Simulation summary

Ni at the Rh(111)/bcc Ta(110) coincidence interface, most favourable solute site, one atom per 0.75 nm² of interface, 6:5 surface-cell matching, twisted by 19.5°, Ta lattice strained -0.4% and -2.4% by DFT-r2SCAN (remark: an idealized interface, with no sites tried inside the Ta) -> shortest Ni–Rh interatomic distance involving the solute 2.62 Å, Bader charge of the Ni solute 0.25 e, Hirshfeld magnetic moment of the Ni solute 0.82 μ_B, Ni solute Voronoi volume 13.5 Å³